Calculated properties

We ran HSE03+SOC on IrV5 (Cmmm) and found that its mean atomic volume is 13 Å³ per atom.
We ran DFT-LDA on Fe2InMn (Fm-3m) (remark: not the ground state; doubtful) and found that its frequency of the lowest Γ-point optical mode (negative values denote imaginary frequencies) is 199.2 cm⁻¹.
We ran DFT (PBEsol) on MgSiZr (P-6m2) (cell parameters taken from ZrZnSi) and found that its in-plane ρ0 × λ (⊥ c) is 42.96 10⁻¹⁶ Ω m² and its (ρλ)_c is 41.70 10⁻¹⁶ Ω m².
When Zr2NbVW2 (C2/m) is calculated with HSE06 hybrid DFT, the mean atomic volume is 18 Å³ per atom.